Simulation summary

Task: estimate the PET-OMAD-S (machine-learned potential) result for Hg4SSeTe2 (P3m1).
Answer: formation energy from the elements -0.1 eV atom⁻¹

Task: estimate the DFT (PBEsol) result for ordered Hf$_{0.25}$Ti$_{0.75}$Si (Pm, #6) (biaxial ε$_∥$ = -1%, (001) plane).
Answer: mean atomic volume 15 Å3/atom

Task: estimate the PBE+D3(BJ) result for Al$_3$As$_4$B (P-43m, #215) (remark: doubtful: it includes the strain energy of another functional's geometry).
Answer: formation energy from the elements -0.2 eV atom⁻¹

Task: estimate the WC result for NY (P-6m2, #187).
Answer: total energy with respect to the NaCl-type structure 482.7 meV atom⁻¹